2H-GaSb was studied in r²SCAN+rVV10 and r²SCAN, where its hole polaron mass equals 0.39 m_e.
Within r²SCAN+rVV10, Tl₃AsS₃ in R3m is found to have a rms displacement along one axis at 0 K (Tl) of 0.048 Å, a rms displacement along one axis at 0 K (As) of 0.047 Å and a rms displacement along one axis at 0 K (S) of 0.063 Å.